First-principles data

| Formula | Space group | Case | Functional | Relative change in the (001) interplanar spacing [%] |
|---|---|---|---|---|
| tetragonal Mn-Co compound MnCo3 | P4/mmm | (001)-plane biaxial strain: +1% | PBEsol | -1.251 |
| tetragonal lead zirconium titanium oxide (Pb2ZrTiO6) | P4mm | (001)-plane biaxial strain: +2.4% | PBEsol | -3.126 |
| tetragonal Ni2Pt2GeSi3 | P4mm | (001)-plane biaxial strain: +2% | PBE | -1.348 |
| ZrHfO4 | P-4m2 | +2% biaxial strain in the (001) plane | PBE | -0.724 |
| Pb2HfTiO6 | P4mm | +1.6% biaxial strain in the (001) plane | PBE | -2.754 |
| tetragonal lithium calcium nitride (Li4CaN2) | I41/amd | (001)-plane biaxial strain: -2.4% | PBEsol | 1.192 |
| tetragonal gallium aluminum phosphide (GaAl4P5) | I-4m2 | (001)-plane biaxial strain: -1% | PBE | 0.945 |
| tetragonal Ga2S2Te | I41md | (001)-plane biaxial strain: +2.4% | PBEsol | -1.241 |
| CaPd2P2 | I4/mmm | +2% biaxial strain in the (001) plane | PBEsol | -1.836 |
| tetragonal barium zirconium titanium oxide (Ba3ZrTi2O9) | P4mm | (001)-plane biaxial strain: -1% | PBEsol | 1.272 |
| tetragonal PbTiO3 | P4mm | -2% biaxial strain in the (001) plane | PBE | 3.773 |
| Sr2GaTaO6 | I4/m | +0.5% biaxial strain in the (001) plane | PBE | -0.442 |